First-principles data

A substitutional Hg impurity at the Si site (Hg$_{Si}$) in β-Si$_{3}$N$_{4}$ [P6$_{3}$/m, #176] (charge -2, atom: N with 2 Si at 1.63 to 1.64 Å and 1 Hg at 2.09 Å, 2.1 Å from the defect) was studied in PBEsol ΔSCF on r2SCAN geometries (remark: such values missed their lab check), where its ΔE$_{B}$(N 1s) relative to the same site in the perfect lattice equals -2.41 eV and its N 1s BE shift referenced to the mean over N sites in the pristine host equals -2.31 eV.
An N atom (in a molecule with no bond to the surface; bonded to 2 C and Zr; one of 4 alike) of intact adsorbed Zr(NEtMe)4 on amorphous SiO$_{2}$ surface at a coverage of 4.1 Si-CH$_{3}$ groups per nm² (coverage 0.69 per nm²) was studied in r2SCAN ΔSCF on r2SCAN+rVV10 geometries (remark: not checked against measurements; one small patch, and a learned potential made the glass), where its N 1s BE shift (ref. N bonded to 2 C and Zr in TEMAZ gas) equals -0.86 eV, its initial-state part of the N 1s shift (relative to N bonded to 2 C and Zr in gaseous Zr(NEtMe)4) equals -0.18 eV and its final-state (screening) part of the N 1s shift (relative to N bonded to 2 C and Zr in gaseous Zr(NEtMe)4) equals -0.68 eV.